Q: What does CCSD(T)//ωB97X-D3(BJ) give for gaseous MoClI (name: chloroiodomolybdenum) (remark: not checked against measurements)?
A: The vertical ionization potential is 8.37 eV, the IP_ad is 8.32 eV and the adiabatic electron affinity Eea is 2.69 eV.

Q: What does DFT-r2SCAN give for a Zn atom (bonded to 4 O; 3.57 Å from the defect) at an O vacancy holding one H (charge +1; as H on metal; the missing O was bonded to 4 Zn; nearest metals Zn at 1.7 Å, Zn at 2.1 Å, Zn at 2.8 Å, Zn at 3.2 Å and Zn at 3.6 Å) in amorphous gallium-zinc oxide (1:5 Ga:Zn) (remark: such values missed their lab check; a learned potential made the glass; includes a lasting rearrangement of the glass; the sign means little, as η is near 1)?
A: The C_Q(⁶⁷Zn) is -33.8 MHz and the asymmetry ηQ of the quadrupole coupling tensor is 0.93.